Calculated properties

## TiSi (Pnma), vacancy-assisted Co migration, on the Si site, paired with a V_Si, axes b < c < a
r2SCAN results
Q$_{Bader}$(Co), lowest-energy state: -1.53 e
magnetic moment of the cobalt atom in the minimum-energy configuration: 0.48 μB
relaxation volume in the lowest-energy state: -4.4 Å^3
d$_{min}$(Co-Si) in the lowest-energy configuration: 2.33 Å
d$_{min}$(Co-Ti) in the lowest-energy configuration: 2.39 Å